Crystal	Case	Theory	Remark	Result
amorphous InGaZnO_x (In/Ga/Zn molar ratio 3/1/1)	O atom (bonded to 3 In and 1 Zn; 3.71 Å from the defect) at an O vacancy (charge +2; the missing O was bonded to 4 In; nearest metals In at 2.2 Å, In at 2.5 Å, In at 2.6 Å, In at 2.7 Å and In at 3.1 Å)	LAK on r2SCAN geometries	such values missed their lab check; a learned potential made the glass	¹⁷O NMR quadrupolar coupling parameter C_Q -2.15 MHz
amorphous InGaZnO_x (In/Ga/Zn molar ratio 2/1/3)	O atom (bonded to 1 In and 2 Zn at 1.92 to 2.13 Å), quenched structure 6, no defects	HSE06 on r2SCAN geometries	such values missed their lab check; a learned potential made the glass	¹⁷O NMR quadrupolar coupling parameter C_Q -1.55 MHz
amorphous Ga-Zn oxide (Ga:Zn = 2:1)	O atom (bonded to 2 Ga and 1 Zn; 2.60 Å from the defect) at an O vacancy with one H 3.6 Å away (charge -1; as H on metal; the missing O was bonded to 2 Ga and 1 Zn; the metals nearest to the vacant site are Ga at 1.5 Å, Ga at 1.6 Å, Zn at 2.1 Å, Ga at 3.2 Å and Ga at 3.2 Å)	HSE06 on r2SCAN geometries	such values missed their lab check; a learned potential made the glass; metals trap two of the electrons; includes a lasting rearrangement of the glass	¹⁷O NMR quadrupolar coupling parameter C_Q 5.77 MHz
amorphous In-Ga-Zn oxide (In:Ga:Zn = 1:3:6)	O atom (bonded to 2 Ga and 1 Zn at 1.84 to 1.95 Å) (the higher in coupling of 2 such), defect-free, quenched sample 8	r2SCAN	such values missed their lab check; a learned potential made the glass	¹⁷O NMR quadrupolar coupling parameter C_Q 4.66 MHz; EFG tensor asymmetry 0.52
amorphous InGaZnO_x (In/Ga/Zn molar ratio 3/1/2)	O atom (bonded to 3 In and 1 Zn; 3.32 Å from the defect) at interstitial H (charge -1; as H on metal; nearest metals Zn at 1.6 Å, Zn at 1.8 Å, Zn at 3.0 Å, Zn at 3.6 Å and Ga at 3.7 Å)	r2SCAN	such values missed their lab check; a learned potential made the glass; usually not the lowest form at this charge; includes a lasting rearrangement of the glass	¹⁷O NMR quadrupolar coupling parameter C_Q 2.35 MHz; EFG tensor asymmetry 0.29
amorphous In-Ga-Zn oxide (In:Ga:Zn = 1:4:1)	O atom (bonded to 3 Ga; 2.77 Å from the defect) at an O vacancy holding one H (charge -1; as H on metal; the missing O was bonded to 1 In, 1 Ga and 1 Zn; nearest metals Ga at 1.7 Å, In at 2.0 Å, Zn at 2.2 Å, Ga at 3.2 Å and Ga at 3.7 Å)	r2SCAN	such values missed their lab check; a learned potential made the glass; metals trap two of the electrons, and in HSE06 such forms are almost never as stable as charge +1	¹⁷O NMR quadrupolar coupling parameter C_Q 5.67 MHz; EFG tensor asymmetry 0.22
amorphous In-Ga oxide (In:Ga = 1:1)	O atom (bonded to 1 In and 2 Ga; 3.70 Å from the defect) at interstitial H (charge +1; as a hydroxyl; nearest metals Ga at 2.3 Å, Ga at 2.5 Å, In at 2.7 Å, In at 2.8 Å and Ga at 3.3 Å)	HSE06 on r2SCAN geometries	such values missed their lab check; a learned potential made the glass; includes a lasting rearrangement of the glass	¹⁷O NMR quadrupolar coupling parameter C_Q 4.10 MHz
a-GaZnO (Ga:Zn = 5:1)	O atom (bonded to 2 Ga and 1 Zn at 1.82 to 2.07 Å), quenched structure 8, no defects	r2SCAN	such values missed their lab check; a learned potential made the glass; the sign means little, as η is near 1	¹⁷O NMR quadrupolar coupling parameter C_Q 4.39 MHz; EFG tensor asymmetry 0.93
a-InZnO (In:Zn = 2:1)	O atom (neighbours In at 2.21 Å (which has 5 O), In at 2.29 Å (5 O), In at 2.31 Å (5 O), In at 2.39 Å (5 O); 1.84 Å from the defect) at an O vacancy (charge +2; the missing O was bonded to 4 In and 1 Zn; nearest metals In at 2.3 Å, In at 2.3 Å, Zn at 2.4 Å, In at 2.4 Å and In at 2.5 Å)	HSE06 on r2SCAN geometries	such values missed their lab check; a learned potential made the glass	¹⁷O NMR quadrupolar coupling parameter C_Q -1.77 MHz; EFG tensor asymmetry 0.75
amorphous In-Zn oxide (In:Zn = 1:2)	O atom (bonded to 1 In and 3 Zn; 3.14 Å from the defect) at an O vacancy holding one H (charge +1; as H on metal; the missing O was bonded to 5 Zn; nearest metals Zn at 1.9 Å, Zn at 2.0 Å, Zn at 2.1 Å, Zn at 2.4 Å and Zn at 2.5 Å)	r2SCAN	such values missed their lab check; a learned potential made the glass	¹⁷O NMR quadrupolar coupling parameter C_Q 1.68 MHz; EFG tensor asymmetry 0.77
amorphous InGaZnO₄ with a low mass density of 5.53 g cm⁻³	O atom (bonded to 1 In and 2 Ga; 3.21 Å from the defect) at interstitial H (charge +1; as a hydroxyl; nearest metals In at 2.7 Å, In at 2.8 Å, In at 3.0 Å, Ga at 3.2 Å and Ga at 3.3 Å)	r2SCAN	such values missed their lab check; a learned potential made the glass; includes a lasting rearrangement of the glass	¹⁷O NMR quadrupolar coupling parameter C_Q 5.19 MHz; EFG tensor asymmetry 0.50
a-InGaO (In:Ga = 1:2)	O atom (bonded to 1 In and 2 Ga; 3.16 Å from the defect) (the lower in coupling of 2 such) at interstitial H (charge +1; as a hydroxyl; nearest metals Ga at 2.5 Å, In at 2.9 Å, In at 2.9 Å, Ga at 3.0 Å and Ga at 3.2 Å)	r2SCAN	such values missed their lab check; a learned potential made the glass; the structure isn't a minimum in HSE06; the sign means little, as η is near 1	¹⁷O NMR quadrupolar coupling parameter C_Q -4.53 MHz; EFG tensor asymmetry 1
amorphous InGaZnO_x (In/Ga/Zn molar ratio 5/1/6)	O atom (bonded to 2 In and 1 Zn; 3.87 Å from the defect) at an O vacancy with one H 3.2 Å away (charge -1; as H on metal; the missing O was bonded to 1 In, 1 Ga and 1 Zn; the metals nearest to the vacant site are In at 1.7 Å, In at 2.0 Å, In at 2.3 Å, Zn at 2.3 Å and Zn at 3.7 Å)	HSE06 on r2SCAN geometries	such values missed their lab check; a learned potential made the glass; the structure isn't a minimum in HSE06; metals trap two of the electrons, and in HSE06 such forms are almost never as stable as charge +1	¹⁷O NMR quadrupolar coupling parameter C_Q 5.60 MHz
amorphous InGaZnO_x (In/Ga/Zn molar ratio 1/3/2)	O atom (bonded to 1 In, 1 Ga and 1 Zn; 3.71 Å from the defect) at an O vacancy (charge 0; the missing O was bonded to 1 In, 2 Ga and 1 Zn; nearest metals In at 1.6 Å, Ga at 2.0 Å, Zn at 2.1 Å, Ga at 2.2 Å and Zn at 3.6 Å)	r2SCAN	such values missed their lab check; a learned potential made the glass	¹⁷O NMR quadrupolar coupling parameter C_Q 4.06 MHz; EFG tensor asymmetry 0.50
a-GaZnO (Ga:Zn = 1:2)	O atom (bonded to 1 Ga and 2 Zn; 2.64 Å from the defect) at an O vacancy holding two H (charge +2; as one H on metal and a hydroxyl; the missing O was bonded to 1 Ga and 3 Zn; nearest metals Ga at 1.7 Å, Zn at 2.3 Å, Zn at 2.8 Å, Zn at 3.0 Å and Zn at 3.4 Å)	r2SCAN	such values missed their lab check; a learned potential made the glass	¹⁷O NMR quadrupolar coupling parameter C_Q 4.33 MHz; EFG tensor asymmetry 0.60
a-Ga₂O₃	O atom (bonded to 3 Ga at 1.80 to 2.03 Å), quenched structure 8, no defects	HSE06 on r2SCAN geometries	such values missed their lab check; a learned potential made the glass	¹⁷O NMR quadrupolar coupling parameter C_Q 5.19 MHz